Within MACE-MPA-0 (machine-learned potential), Ba4TiRuO8 (space group Cmmm, orthorhombic) (under uniaxial strain of -1% in the [010] direction) is found to have an E_strained − E_unstrained of 0.672 meV/atom and a σ_uniaxial (tensile > 0) of -1.361 GPa.
SrMnP (space group P4/nmm) (at 4.5 GPa) was studied in PBEsol, where its isotropic aggregate V_S equals 2.755 km/s and its Debye temperature from elastic constants equals 338.3 K.
L12 TiNi3 (space group Pm-3m) was studied in LDA, where its Fermi velocity averaged over the Fermi surface equals 1.855 10⁵ m/s.
TaZnAl2 (space group I-4m2, tetragonal) was studied in PBEsol, where its DOS within ~0.2 eV of E_F equals 0.348 states/eV per atom, its Fermi velocity averaged over the Fermi surface equals 5.333 10⁵ m/s, its Voigt–Reuss–Hill shear modulus equals 88.74 GPa, its E_VRH equals 218.7 GPa, its total-energy difference E − E_I4/mmm equals 4.55 meV/atom and its Voigt-Reuss-Hill Poisson ratio ν_VRH equals 0.232.